Computed values

| compound | space group | case | method | remark | result |
|---|---|---|---|---|---|
| monoclinic hafnium oxide | #14 | S–Lu defect pair (S_O–Lu_Hf), lowest-energy structure taken separately for each charge | HSE06 | not checked against measurements | defect relaxation volume in charge state -1 at E_F = E_VBM 8.3 Å³; V_rel (q = -1, E_F = CBM) 8.2 Å³; gradient of formation energy against tensile biaxial strain, (001) plane, charge -1, p-type limit (E_F at VBM) -407 meV/%; rate of change of formation energy with axial tensile strain, stress applied along [100] only, charge -1, electron chemical potential at the valence band maximum -72 meV/% |
| W self-diffusion along the Σ11 (332)[1-10] symmetric tilt grain boundary in bcc W | - | - | PBEsol | the same calculation in r2SCAN missed its lab check | V_W formation energy 2.06 eV; tungsten self-interstitial formation energy 2.84 eV |
| am-SiO₂ with a surface F concentration of 4.1 at./nm² | - | N atom (bonded to C and Mo; one of 2 alike) of intact adsorbed Mo(NtBu)2(NMe2)2, adsorbate coverage of 0.69 per nm² | PBEsol ΔSCF on r2SCAN+rVV10 geometries | its lab check passed, but had no case like this; one small patch, and a learned potential made the glass; the surface is metastable, as it has a lower form | binding energy E_b of the nitrogen 1s level with respect to the vacuum level of the surface without adsorbates (calibrated to one measured line) 403.31 eV |
| θ-alumina | #12 | Si–Si defect pair (Si_Al–Si_Al), charge -1, spin 1/2, on the Al site with 4 O at a mean 1.77 Å and the Al site with 6 O at a mean 1.93 Å, about Cs symmetry, nucleus: Al with 6 O at 1.84 to 1.98 Å, 3.23 Å from the atom with the most spin, mean of 2 alike | HSE06 | this charge is never the stable one; the isotropic part lacks core polarization | principal ²⁷Al hyperfine coupling of smallest magnitude 39.0 MHz; principal ²⁷Al hyperfine coupling of second-largest magnitude 39.1 MHz; ²⁷Al principal hyperfine constant A_ii (largest in magnitude) 47.0 MHz |
| iridium (Ir) | #225 | randomly distributed Zn_Ir substitutional defects, defect-to-lattice-site ratio 2.9:100 | PBEsol | - | density 22.2 g/cm³; relative volume difference from the pristine crystal with the same number of sites (uncertain by 0.5 percentage points or more) -0.1 % |
| InGaZnO₄ (amorphous, quench rate = 3 K/ps) | - | Ga atom (bonded to 4 O; 3.79 Å from the defect) at an O vacancy with one H 3.6 Å away (charge -1; as H on metal; the missing O was bonded to 2 In and 1 Zn; the metals nearest to the vacant site are Zn at 1.4 Å, Ga at 1.5 Å, In at 2.4 Å, Zn at 2.9 Å and Zn at 3.5 Å) | r²SCAN | such values missed their lab check; a learned potential made the glass; metals trap two of the electrons, and in HSE06 such forms are almost never as stable as charge +1 | quadrupole interaction constant C_Q of the ⁷¹Ga nucleus 12.5 MHz; EFG tensor asymmetry 0.17 |
| CH₂ on Cp-precovered Mo(110) (2.3 Cp/nm²) | - | cell cross-section 1.75 nm^2 | optB88-vdW//rev-vdW-DF2 | the same calculation in rev-vdW-DF2 missed its lab check on clean surfaces | formation energy referenced to gas-phase CH₄ and H₂ 0.25 eV |
| monoclinic ZrO2 | P21/c | N on O's site next to Ti on Zr's site, charge +2, spin 1/2, on the O site with 3 Zr at a mean 2.09 Å, about C1 symmetry, nucleus: Zr with 6 O at 2.05 to 2.27 Å and 1 N at 2.37 Å, 2.37 Å from the atom with the most spin | DD-PBE0 on HSE06 geometries | not checked against measurements | quadrupolar coupling constant of ⁹¹Zr 30.5 MHz |
| Rh(acac)3(ads) → Rh(acac)2(ads) + acac(ads) on CO-precovered Rh(111) (5.7 CO/nm²) | - | 1.57 nm² cell, acac: acetylacetonate | harmonic transition-state theory on rev-vdW-DF2 | this method missed its lab check on clean surfaces' barriers; the saddle has no imaginary mode on a rigid slab; DFT didn't follow the whole path; may be too fast, as any rise to the separated fragments isn't counted | log10 of the rate constant of the forward reaction in s⁻¹ at 200 °C -1.7; log10 of the rate constant of the forward reaction in s⁻¹ at 300 °C 0.9; log10 of the rate constant of the forward reaction in s⁻¹ at 400 °C 2.8 |
| the reaction Al(CH3)Cl2* → Al(CH3)Cl* + Cl* on Co(0001) | - | - | harmonic transition-state theory on rev-vdW-DF2 | this method missed its lab check on barriers; a bond is so stretched that an adsorbate may be little more than its pieces; further bonds break past the saddle | log10 of the rate constant of the forward reaction in s⁻¹ at 200 °C 12.2; log10 of the rate constant of the forward reaction in s⁻¹ at 300 °C 12.2; log10 of the rate constant of the forward reaction in s⁻¹ at 400 °C 12.2 |
| clean Ru(0001) surface | - | band of the Mo-Cl stretch of Cl bonded to Mo and Ru (one mode per cell) at the reacting site before the step MoCl3* → MoCl2* + Cl* (earlier: MoCl5 dissociates at its bond to Cl, then the fragment gives Cl to the face), supercell cross-section 1.0 nm² | r2SCAN+rVV10 | such values missed their lab check in r2SCAN+rVV10; other bonds also changed, which the equation doesn't show | harmonic frequency 327 cm-1 |
| gas-phase ligand-exchange reaction RuHCl(CO)₃ + SiH₄ → RuH₂(CO)₃ + SiH₃Cl | - | - | PW6B95-D3(BJ)//ωB97X-D3(BJ) | not checked against measurements; the saddle lies below the separated products | activation enthalpy ΔH‡ at 298 K for the singlet pathway from isolated reactants 5.3 kJ mol⁻¹ |